| formula | system | functional | remark | isotropic ⁹⁵Mo hyperfine coupling a [MHz] | axial ⁹⁵Mo hyperfine coupling b (A∥ = a + 2b) [MHz] |
|---|---|---|---|---|---|
| corundum (Al2O3) | Mo_Al defect, charge 0, spin 3/2, about C3 symmetry, nucleus: Mo with 6 O at 2.03 to 2.08 Å, part of the defect and with the most spin | HSE06 | transition-metal guests' couplings missed their lab check; the orbital term is left out, and may be large | 91.9 | -0.57 |